Computed values

Task: estimate the PBEsol ΔSCF on r2SCAN+rVV10 geometries result for an Al atom (bonded to 3 C, and to 3 Ru of the surface) of intact adsorbed AlMe3 on bare Ru(0001) (coverage 0.99 per nm²) (remark: its lab check passed, but had no case like this; its calibration, in a metal, may not carry over; at best metastable, as a reacted form is lower).
Answer: Al 2p3/2 core-level binding energy (CLBE, Fermi-level reference, aligned to one measured peak) 72.55 eV

Q: What does GGA-PBEsol give for the Si adatom on the C49-type TiSi2(021) surface terminated by Si atoms (top atoms shifted to the lowest form found in the cut's own cell) (remark: not checked against measurements; uses lower magnetic states in which it wasn't relaxed)?
A: The effective formation energy, measured from the perfectly stoichiometric bulk crystal at 300 °C is 0.33 eV.

Q: What does harmonic transition-state theory on RPBE//rev-vdW-DF2 give for CCC* → C2* + C* on the Al-terminated θ-CuAl2 (001) surface (remark: the surface itself rearranges; a much lower path may exist)?
A: The log10 k_fwd (s⁻¹) at 200 °C is -1.3, the log10 k_fwd (s⁻¹) at 300 °C is 1.3, the log10 k_fwd (s⁻¹) at 400 °C is 3.0 and the base-10 logarithm of the per-site reverse rate constant in s⁻¹ at 300 °C and unit coverages is 2.2.

Task: estimate the LAK on r2SCAN geometries result for an O atom (bonded to 3 In; 3.78 Å from the defect) at an O vacancy holding two H (charge +2; as one H on metal and a hydroxyl; the missing O was bonded to 2 In and 1 Ga; nearest metals Ga at 1.8 Å, In at 2.4 Å, Zn at 2.9 Å, In at 3.0 Å and In at 3.7 Å) in amorphous InGaZnO4 (cooled at 270 K/ps) (remark: such values missed their lab check; a learned potential made the glass).
Answer: NQCC C_Q for ¹⁷O 3.51 MHz